DFT results

a-SiO2 with a surface OH coverage of 4.1 per nm², reaction [C6H4N3]* + Hf(NMe2)4 → NMe2* + [C6H4N3]Hf(NMe2)3 (Hf(NMe2)4 = tetrakis(dimethylamido)hafnium) at a full inhibitor layer of benzotriazole (bound by benzotriazole + OH* → C6H4N3* + H2O; 2.1 per nm²), less one molecule per cell,, surface cell area 1.45 nm², p = 10 Pa | transition-state theory on HSE06-D3(BJ)//r2SCAN+rVV10 (remark: not checked against measurements; one patch of a glass that a learned potential made; the reference layer relaxed to a lower form; the slab has a lower form; with estimated vibrations) | Arrhenius activation energy of desorption of the gaseous product (250 °C): 1.48 eV | log10 of the rate constant of desorption of the gaseous product in s⁻¹ (250 °C): 5.4